Cu$_2$CdSiSe$_4$ in #82 was studied in PBEsol, where its volume equals 22 Å³ per atom.
Within HSE03, Sc$_2$H$_3$P$_3$O$_9$ in #176 (biaxial ε$_∥$ = +2.4%, (0001) plane) is found to have a calculated smallest direct gap of 6.327 eV.